Calculated properties

| Compound | Symmetry | Case | Functional | Remark | Result | observed |
|---|---|---|---|---|---|---|
| VCrBr5Cl | - | freestanding sheet | HSE06 | - | largest atomic spin magnetic moment 3.071 μ_B | - |
| CoFe | P-6m2 | (11-20) surface, 7.5 Å film | PBE | not the ground state | net spin moment 2.29 μ_B/atom | - |
| ordered K0.5Li0.5Ta0.5Nb0.5O3 | #146 | - | MACE-MPA-0+D3(BJ) (machine-learned potential) | - | volume per atom 12.5 Å^3/atom | - |
| (111) α-Fe surface | - | 7.4 Å thick layer | PBE | - | surface energy γ 2.74 J m-2 | Fe (Im-3m): mean surface energy = 2.1 J/m² (generally measured just below the melting point) |
| CdI2 | - | sulfur substituting for iodine (SI) in a sheet, biaxial strain ε∥ = +1%, S doping level 4.17% | LDA | - | ionization potential (IP) 6.49 eV | - |
| Zr2PtZn | #99 | - | PBEsol | - | E_form -0.57 eV/atom | - |
| TlInS2-III | #194 | - | LDA | doubtful: it includes the strain energy of another functional's geometry | E_form -0.67 eV/atom | - |
| CuAl2SiN4 | P-6m2 | Li substituting for Cu, 1 in 4 | PBE | - | D(E) averaged from about 0.4 eV below to about 0.4 eV above EF 0.189 states/eV per atom | - |
| (100) ordered CrAs0.5Sb0.5 surface | #31 | 7.3 Å thick layer | PBEsol | - | D(E) averaged from about 0.2 eV below to about 0.2 eV above EF 0.730 states/eV per atom; spin polarization ratio near the Fermi energy 37.33 %; largest atomic spin magnetic moment 3.053 μ_B | - |
| (010) β-NaFeO2-type MgSiN2 surface | - | 12.9 Å thick layer | PBE0@PBE | - | calculated band-gap energy 5.03 eV | bulk MgSiN2 (Pna21): band gap = 5.6 eV (X-ray emission and absorption) |
| YInAlN3 | #156 | silicon substituting for nitrogen (SiN) (next to 3 Al and 3 Y), 1-in-12 replacement | LDA | - | calculated HOMO-LUMO energy gap ΔEHL 0.000 eV | - |
| (100) ordered InP0.2As0.8 surface | #82 | 19.1 Å thick layer | PET-OMat-S (machine-learned potential) | - | surface energy γ 0.66 J m-2 | - |
| (100) TiW3 surface | #12 | 13.4 Å thick layer | r²SCAN | - | D(E) averaged from about 0.2 eV below to about 0.2 eV above EF 0.849 states/eV per atom | - |
| Cu3Al2InO6 | #12 | - | r²SCAN | - | ω_max(Γ) of the simulation cell 743.7 cm⁻¹; ΔE_mix vs. R-3m CuInO2 and R-3m CuAlO2 43.16 meV/atom | - |
| Co2AlSi2 | #164 | - | PBEsol | - | D(E) averaged from about 0.2 eV below to about 0.2 eV above EF 0.303 states/eV per atom | - |
| BiSbTe3 | #12 | freestanding sheet, layer count 1 | PBE+D3 | - | ionization potential (IP) 5.17 eV | - |